DFT results

Ga4PAs2Sb (space group I-42m) | DFT-PBEsol | mean electron effective mass 0.04 electron masses
tetragonal Cs₂I₄Te (space group I4/mmm) | DFT-PBEsol | mean electron effective mass 0.49 electron masses
trigonal InCdBiCl₆ (indium cadmium bismuth chloride) (space group P312) | DFT (r2SCAN) | mean electron effective mass 1.05 electron masses
Ag2ZnSiS2Se2 (space group Fmm2) | DFT (r2SCAN) | mean electron effective mass 0.17 electron masses
MnHgCl2 (space group C2/m) | hybrid DFT (HSE06) (remark: doubtful: it relaxed to a cell whose proportions differ from the given one's by over 8%) | mean electron effective mass 1.80 electron masses
Ca3PBrI2 (space group Pm) | DFT (r2SCAN) | mean electron effective mass 0.70 electron masses
tetragonal AtH₂Na₃ (space group I4/mmm) | MS-PBEl | mean electron effective mass 0.47 electron masses
monoclinic TiSn₂S₆ (titanium tin sulfide) (space group C2/m) | HSE06+D3(BJ) (remark: doubtful) | mean electron effective mass 0.75 electron masses
trigonal PbHgS₂ (lead mercury sulfide) (space group P3m1) | DFT (LDA) | mean electron effective mass 0.16 electron masses
orthorhombic S₂Sc₂Te (space group Immm) | DFT (r2SCAN) | mean electron effective mass 0.72 electron masses
trigonal TlCdRhF₆ (thallium cadmium rhodium fluoride) (space group P312) | rMS-RPBEl | mean electron effective mass 1.81 electron masses
orthorhombic SSiTe (space group I2₁2₁2₁) | TASK | mean electron effective mass 0.60 electron masses
Ba2Ag5BiSe3S3 (space group Cm) | rev-vdW-DF2 | mean electron effective mass 0.52 electron masses
rhombohedral Mg₂CdZnS₄ (magnesium cadmium zinc sulfide) (space group R3m) | DFT-PBEsol | mean electron effective mass 0.28 electron masses
CaZn2As2 (space group P-3m1), -2% biaxial strain in the (0001) plane | DFT-PBEsol | mean electron effective mass 0.29 electron masses
tetragonal BiOSe (space group I4/mmm) | DFT (r2SCAN) | mean electron effective mass 0.28 electron masses
monoclinic Cd₂Se₃TeZn₂ (space group C2) | vdW-DF | mean electron effective mass 0.06 electron masses
trigonal RbCsZn₂P₂ (rubidium cesium zinc phosphide) (space group P3̄m1) | TASK | mean electron effective mass 0.44 electron masses
orthorhombic Cd₂Mg₂SSe₂Te (space group Amm2) | TM | mean electron effective mass 0.17 electron masses
tetragonal BiGaO₂S (space group P4mm) | DFT (r2SCAN) | mean electron effective mass 0.32 electron masses
orthorhombic Ag₂SiTe₃ (space group Cmc2₁) | AM05 | mean electron effective mass 0.08 electron masses
tetragonal K₂AlGaTe₄ (potassium aluminum gallium telluride) (space group I4̄2m) | BEEF-vdW | mean electron effective mass 0.36 electron masses
In4Te2SeS (space group R3m) | r2SCAN+D3(BJ) | mean electron effective mass 0.11 electron masses
monoclinic LuCuSnS₃ (lutetium copper tin sulfide) (space group P2₁/m) | DFT-PBEsol | mean electron effective mass 0.44 electron masses